First-principles data

Calculations on Al₂AsSb (space group R3m, rhombohedral) (biaxially strained by +0.8% in the (101̄0) plane) with SevenNet-0 (machine-learned potential) yield a lowest optical phonon frequency at Γ (imaginary shown as negative) of 66.69 cm⁻¹.
With SevenNet-l3i5 (machine-learned potential), we obtain for SrPbHf₂O₆ (space group I4̄2m, tetragonal) a lowest optical phonon frequency at Γ (imaginary shown as negative) of -78.15 cm⁻¹.
With PET-MAD-S 1.6 (machine-learned potential), we obtain for WMo6 (space group Fmmm) a lowest optical phonon frequency at Γ (imaginary shown as negative) of 57.86 cm⁻¹.
With PET-MAD-S 1.6 (machine-learned potential), we obtain for MoSn2 (space group P6222) a lowest optical phonon frequency at Γ (imaginary shown as negative) of 82.94 cm⁻¹.
Calculations on SiGe (space group P3m1, trigonal) with PET-OMat-S (machine-learned potential) yield a lowest optical phonon frequency at Γ (imaginary shown as negative) of 58.03 cm⁻¹.
With DFT-PBEsol, we obtain for PtOS (space group P4/nmm, tetragonal) a lowest optical phonon frequency at Γ (imaginary shown as negative) of -358.6 cm⁻¹.
Calculations on Li₂AuGa (space group F4̄3m, cubic) with DFT-PBE yield a lowest optical phonon frequency at Γ (imaginary shown as negative) of 124.9 cm⁻¹.
Calculations on NaSbHf₂O₆ (space group I4̄2m, tetragonal) with PET-OMat-S (machine-learned potential) yield a lowest optical phonon frequency at Γ (imaginary shown as negative) of -178.7 cm⁻¹.
With DFT-PBE, we obtain for NiAs-type nickel(II) sulfide (+1.2% [112̄0]/[11̄00] shear strain) a lowest optical phonon frequency at Γ (imaginary shown as negative) of 81.89 cm⁻¹.
Calculations on Ag₅CuBi₂ (space group Pm, monoclinic) with PET-MAD-S 1.6 (machine-learned potential) yield a lowest optical phonon frequency at Γ (imaginary shown as negative) of 41.53 cm⁻¹.
Calculations on FeTi2Te3Se (space group Cm) with PET-OMat-S (machine-learned potential) yield a lowest optical phonon frequency at Γ (imaginary shown as negative) of 67.18 cm⁻¹.
Calculations on TiTa₂NbN₄ (space group P2/m, monoclinic) with MACE-MPA-0 (machine-learned potential) yield a lowest optical phonon frequency at Γ (imaginary shown as negative) of -115.1 cm⁻¹.
Calculations on SnSi₅Ge₆ (space group Cm, monoclinic) with SevenNet-l3i5 (machine-learned potential) yield a lowest optical phonon frequency at Γ (imaginary shown as negative) of 59.55 cm⁻¹.
Calculations on Ta₃AlC (space group Pm3̄m, cubic) with DFT (r2SCAN) yield a lowest optical phonon frequency at Γ (imaginary shown as negative) of 125.3 cm⁻¹.
Calculations on PbGeSi14 (space group P-42m) with PET-OMAD-S (machine-learned potential) yield a lowest optical phonon frequency at Γ (imaginary shown as negative) of 58.13 cm⁻¹.
Calculations on LiSb2NbO6 (space group P4mm) with PBE+D3(BJ) yield a lowest optical phonon frequency at Γ (imaginary shown as negative) of -117.6 cm⁻¹.